With LAK on r²SCAN geometries, we obtain for an O atom (bonded to 1 Ga and 3 Zn; 3.36 Å from the defect) at an O vacancy holding one H (charge -1; as H on metal; the missing O was bonded to 1 Ga and 3 Zn; nearest metals Zn at 1.7 Å, Ga at 1.9 Å, Zn at 1.9 Å, Zn at 2.0 Å and Zn at 3.5 Å) in amorphous ternary oxide containing gallium and zinc in a mole ratio of 1 to 2 (remark: such values missed their lab check; a learned potential made the glass; it may ionize in a larger cell; metals trap two of the electrons, and in HSE06 such forms are almost never as stable as charge +1) a ¹⁷O NMR quadrupolar coupling parameter C_Q of -2.16 MHz.

With LAK on r²SCAN geometries, we obtain for an O atom (bonded to 1 In and 2 Ga; to 3 Ga without the defect; 3.50 Å from the defect) at interstitial H (charge +1; as a hydroxyl; nearest metals Ga at 2.4 Å, Ga at 2.6 Å, In at 2.6 Å, Zn at 2.8 Å and In at 3.3 Å) in amorphous In-Ga-Zn oxide (In:Ga:Zn = 1:4:1) (remark: such values missed their lab check; a learned potential made the glass; includes a lasting rearrangement of the glass) a ¹⁷O NMR quadrupolar coupling parameter C_Q of 5.12 MHz.

With LAK on r²SCAN geometries, we obtain for an O atom (bonded to 1 Ga and 2 Zn at 1.82 to 2.00 Å) in amorphous Ga-Zn oxide (Ga:Zn = 1:1) (defect-free, quenched sample 8) (remark: such values missed their lab check; a learned potential made the glass) a ¹⁷O NMR quadrupolar coupling parameter C_Q of 5.20 MHz.

Calculations on an O atom (bonded to 1 Ga and 3 Zn at 1.94 to 2.13 Å) in amorphous InGaZnO_x (In/Ga/Zn molar ratio 1/1/2) (pristine, quenched model 8) with r²SCAN with semicore states (remark: such values missed their lab check; a learned potential made the glass) yield a ¹⁷O NMR quadrupolar coupling parameter C_Q of -2.89 MHz.

Calculations on an O atom (bonded to 2 In and 1 Ga at 1.84 to 2.10 Å) in amorphous In-Ga-Zn oxide (In:Ga:Zn = 2:3:1) (defect-free, quenched sample 7) with LAK on r²SCAN geometries (remark: such values missed their lab check; a learned potential made the glass) yield a ¹⁷O NMR quadrupolar coupling parameter C_Q of 3.62 MHz.

Calculations on an O atom (bonded to 1 In and 2 Ga; 3.01 Å from the defect) at interstitial H (charge +1; as a hydroxyl; nearest metals Ga at 2.4 Å, In at 2.6 Å, Ga at 2.9 Å, In at 2.9 Å and In at 3.1 Å) in amorphous ternary oxide containing indium and gallium in a mole ratio of 2 to 1 with DFT (r2SCAN) (remark: such values missed their lab check; a learned potential made the glass) yield a ¹⁷O NMR quadrupolar coupling parameter C_Q of 2.51 MHz and an asymmetry parameter η of the electric field gradient tensor of 0.45.

Calculations on an O atom (bonded to 4 In; 4.00 Å from the defect) at an O vacancy (charge +2; the missing O was bonded to 3 In and 1 Ga; nearest metals In at 1.9 Å, In at 2.2 Å, Ga at 2.4 Å, In at 2.6 Å and In at 3.3 Å) in amorphous ternary oxide containing indium and gallium in a mole ratio of 3 to 1 with LAK on r²SCAN geometries (remark: such values missed their lab check; a learned potential made the glass; the sign means little, as η is near 1) yield a ¹⁷O NMR quadrupolar coupling parameter C_Q of -2.25 MHz.

With r²SCAN with semicore states, we obtain for an O atom (bonded to 3 In at 2.05 to 2.14 Å) in amorphous InGaZnO_x (In/Ga/Zn molar ratio 4/1/1) (pristine, quenched model 5) (remark: such values missed their lab check; a learned potential made the glass) a ¹⁷O NMR quadrupolar coupling parameter C_Q of 2.97 MHz.

Calculations on an O atom (bonded to 1 In and 3 Zn at 1.91 to 2.38 Å) in amorphous ternary oxide containing indium and zinc in a mole ratio of 1 to 2 (pristine, quenched model 4) with r²SCAN with semicore states (remark: such values missed their lab check; a learned potential made the glass; the sign means little, as η is near 1) yield a ¹⁷O NMR quadrupolar coupling parameter C_Q of 2.51 MHz.

With DFT (r2SCAN), we obtain for an O atom (bonded to 2 In and 2 Zn; 3.82 Å from the defect) at interstitial H (charge -1; as a hydroxyl; nearest metals Zn at 2.5 Å, In at 2.5 Å, Zn at 2.5 Å, Zn at 2.6 Å and In at 2.7 Å) in amorphous InGaZnO_x (In/Ga/Zn molar ratio 2/1/3) (remark: such values missed their lab check; a learned potential made the glass; it may ionize in a larger cell; metals trap two of the electrons, and in HSE06 such forms are almost never as stable as charge +1) a ¹⁷O NMR quadrupolar coupling parameter C_Q of 1.35 MHz and an asymmetry parameter η of the electric field gradient tensor of 0.88.

With DFT (r2SCAN), we obtain for an O atom (bonded to 2 In and 1 Ga; 3.06 Å from the defect) at an O vacancy with one H 3.7 Å away (charge -1; as H on metal; the missing O was bonded to 1 In and 2 Ga; the metals nearest to the vacant site are In at 1.5 Å, In at 2.0 Å, In at 2.4 Å, In at 3.3 Å and Ga at 3.3 Å) in amorphous ternary oxide containing indium and gallium in a mole ratio of 1 to 1 (remark: such values missed their lab check; a learned potential made the glass; it may ionize in a larger cell; metals trap two of the electrons, and in HSE06 such forms are almost never as stable as charge +1) a ¹⁷O NMR quadrupolar coupling parameter C_Q of 5.21 MHz and an asymmetry parameter η of the electric field gradient tensor of 0.58.

With HSE06 on r²SCAN geometries, we obtain for an O atom (bonded to 1 In, 1 Ga and 1 Zn; 3.33 Å from the defect) at an O vacancy (charge 0; the missing O was bonded to 1 In and 2 Ga; nearest metals Ga at 1.5 Å, Ga at 1.8 Å, In at 2.9 Å, In at 2.9 Å and Zn at 3.2 Å) in amorphous InGaZnO_x (In/Ga/Zn molar ratio 1/2/1) (remark: such values missed their lab check; a learned potential made the glass) a ¹⁷O NMR quadrupolar coupling parameter C_Q of 5.39 MHz.